r2SCAN meta-GGA gives Sc4Nb6Ge5As (Cm) (close pair) a shortest As–As distance of 3.305 Å.

HSE06 hybrid DFT gives Mg8O2AsS5 (P1) (small pair separation) a shortest As–As distance of 2.580 Å.

r2SCAN+D3(BJ) gives Be13AsTe12 (P1) (small pair separation) a shortest As–As distance of 3.789 Å.